hybrid DFT (HSE06) predicts that V_O in a-InGaZnO$_{4}$ (cooling rate 270 K/ps) (average over sites) (remark: a learned potential made the glass; probably too shallow; leaves out levels buried in the valence band, so may be too shallow; some of its traps are shallow in r2SCAN, and may ionise in a larger cell) has a filled Kohn-Sham defect level relative to the conduction band minimum (charge 0) of -1.39 eV.